DFT results

nitrogen adatom on CH-precovered ruthenium (0001) (9.8 × 10¹⁴ CH per cm²), 1.02 nm² of surface per periodic cell / rev-vdW-DF2 (remark: this method missed its lab check on clean surfaces) / ΔE_form (ref. NH3(g) and H2(g)) 0.36 eV / adsorption energy difference from the bare surface (positive if weaker) 0.73 eV
gaseous InMeF, name: fluoro(methyl)indium / ωB97M-V without VV10//ωB97X-D3(BJ) / electric dipole moment 3.47 D
wurtzite GaN with Sc on 12.5% of the cation sites, stress-free, one quasi-random Ga42Sc6N48 cell / LDA (remark: the same calculation in r2SCAN+rVV10 missed its lab check) / ε∞ perpendicular to c 5.86 / ε∞ parallel to c 6.04
hydroxylated (001) surface of monoclinic ZrO2 with 7.5 bridging OH groups per nm², surface O atom (bonded to H and 2 Zr, and to Hf of the adsorbate; 0.1 Å above the adsorbate-free surface's top heavy atom) beside the adsorbed product of the step O-H* + HfCl4 → O-HfCl3* + HCl, 0.93 nm⁻² coverage / r2SCAN ΔSCF on r2SCAN+rVV10 geometries (remark: its lab check passed, but had no case like this; the product may have lower forms) / binding energy Eb of the oxygen 1s level with respect to the vacuum level of the surface without adsorbates (calibrated to one measured line) 537.25 eV / ΔBE(O 1s) vs. the substrate peak 2.23 eV / O 1s core-level shift excluding final-state screening, relative to the same line of the substrate 1.12 eV / final-state relaxation term in BE(O 1s) − BE(substrate O 1s) 1.11 eV
cubic indium phosphide [F-43m], Ni_{i}, 1 × 10²⁰ neutral defects per cubic centimeter / r2SCAN + T-matrix and Boltzmann transport (remark: this method missed its lab check) / average defect scattering rate of 0.5 THz phonons from the force-constant difference alone 0.023 ns⁻¹ / average defect scattering rate of 1 THz phonons from the force-constant difference alone 0.84 ns⁻¹ / average defect scattering rate of 1.5 THz phonons from the force-constant difference alone 24 ns⁻¹ / average defect scattering rate of 2 THz phonons from the force-constant difference alone 56 ns⁻¹ / average defect scattering rate of 3 THz phonons from the force-constant difference alone 33 ns⁻¹
a-Si3N4 with 4.3 NH2/nm² and 4.3 NH/nm², reaction Mo(cht)(CO)3 → Mo(cht)(CO)2* + CO (Mo(cht)(CO)3 = tricarbonyl(cycloheptatriene)molybdenum) at a full inhibitor layer of acetic acid (bound by AcOH + NH2* → C2H3O2* + NH3; 4.3 per nm²), less one molecule per cell,, cell footprint 1.16 nm² / r2SCAN+rVV10 (remark: one patch of a glass that a learned potential made; the slab has a lower form) / r‡(Mo–N) for the reacting atoms 2.87 Å / r‡(Mo–C) for the reacting atoms 2.89 Å
hydroxylated (001) surface of monoclinic HfO2 with 7.6 bridging OH groups per nm², O atom (in C6H17HfN2O; bonded to H and Hf, and to Hf of the surface) of the adsorbed product of the step O-Hf(NEtMe)3* + H2O → O-Hf(NEtMe)2(OH)* + HNEtMe (earlier: Hf(NEtMe)4 binds at O-H and loses NEtMe as HNEtMe), 0.95 nm⁻² coverage / PBEsol ΔSCF on r2SCAN+rVV10 geometries (remark: not checked against measurements; the product may have lower forms) / ΔBE(O 1s) vs. gas-phase H2O (reference O bonded to 2 H) -3.00 eV
gaseous Ru(OMe)3, name: trimethoxoruthenium / binary-encounter-Bethe (BEB) theory on Hartree-Fock orbitals with an ωB97M-V threshold (remark: not checked against measurements; its ionization threshold is unsure; Hartree-Fock's electronic state may differ from DFT's) / peak electron-impact TICS 17.3 Å² / electron energy at the ionization cross section maximum 87 eV
low-density a-InGaZnO4 (ρ = 5.53 g/cm³), O atom (bonded to 2 In and 2 Ga; 3.88 Å from the defect) at an O vacancy holding two H (charge +2; as one H on metal and a hydroxyl; the missing O was bonded to 2 In, 1 Ga and 1 Zn; nearest metals Ga at 1.7 Å, Zn at 2.0 Å, In at 2.6 Å, In at 2.9 Å and Ga at 3.1 Å) / r²SCAN (remark: such values missed their lab check; a learned potential made the glass) / ¹⁷O QCC (C_Q) -2.46 MHz / ηQ 0.65
amorphous Ta36Si14N50 with one Ta atom replaced by Nb, mean value over the sites sampled / r²SCAN (remark: a learned potential made the glass) / Bader charge of Nb 1.66 e / atoms-in-molecules (AIM) volume of Nb 11.8 Å^3 / magnetic moment of the niobium atom, m(Nb) 0.0 μ_B / nearest-neighbour distance from Nb 2.08 Å
amorphous-phase Ga2O3, O atom (neighbours Ga at 1.87 Å (which has 4 O), Ga at 1.90 Å (4 O), Ga at 2.13 Å (4 O); 2.45 Å from the defect) at an O vacancy (charge +1; the missing O was bonded to 3 Ga; nearest metals Ga at 1.8 Å, Ga at 1.9 Å, Ga at 2.6 Å, Ga at 3.1 Å and Ga at 3.5 Å) / LAK on r2SCAN geometries (remark: a learned potential made the glass; this form is never the stable one in HSE06) / s-projected atomic spin population (PAW sphere) 0.012 electrons / p-orbital spin population in the atom's PAW sphere 0.054 electrons
alpha-quartz silica [P3_221], B_{Si}–Mg_{Si} pair, charge -1, C1 symmetry, local vibrational mode: the highest of 4 / RPBE at r2SCAN's lattice (remark: its lab check passed, but had no case like this) / mode frequency (harmonic) 1343 1/cm
gaseous AlMe(OH2), name: aqua(methyl)aluminium / ωB97X-D3(BJ) / Hirshfeld partial charge on aluminum 0.08 e / Hirshfeld (stockholder) charge of the coordinated methyl group -0.28 e / Hirshfeld charge on the aqua ligand 0.21 e
unsaturated bond on a Si atom bonded to three O atoms, close to the interface of SiO2 on Si0.75Ge0.25(110) strained to match Si, 4.3 Å into the amorphous SiO2 from interface 2, total charge +1, reaction: Si-H + H on an anion → bare Si + H2 / HSE06 (remark: one path at one site in one model; this method missed its lab check) / forward reaction barrier 0.95 eV / barrier height for the reverse reaction 0.18 eV / EFS − EIS 0.76 eV
surface reaction N2O_ads → N2_ads + O_ads on single-crystal Ni(111) / r2SCAN+rVV10//rev-vdW-DF2 (remark: not checked against measurements) / ΔrE for separately adsorbed species -2.68 eV
gas-phase reaction InCl2(NMe2) → InCl2 + NMe2 / a collision-limit estimate on r2SCAN-D4//PBE0-D3(BJ) (remark: not checked against measurements) / log10(k∞,max/s⁻¹) at 200 °C -2.8 / log10(k∞,max/s⁻¹) at 300 °C 1.1 / log10(k∞,max/s⁻¹) at 400 °C 3.8